Calculated properties

Task: estimate the r²SCAN+rVV10 result for C₁₃H₁₀BrN₃O₂ (space group P1̄).
Answer: distance between the nearest carbon and hydrogen atoms 1.08 angstrom, distance between the nearest carbon and oxygen atoms 1.22 angstrom, distance between the nearest carbon and nitrogen atoms 1.32 angstrom, nearest-neighbour spacing d(C–C) 1.35 angstrom and distance between the nearest carbon and bromine atoms 1.91 angstrom

Task: estimate the DFT (r2SCAN) result for La₆RuIrAu₂ (space group P2₁/c).
Answer: distance between the nearest lanthanum and ruthenium atoms 2.78 angstrom, distance between the nearest lanthanum and iridium atoms 2.83 angstrom and distance between the nearest lanthanum and gold atoms 3.12 angstrom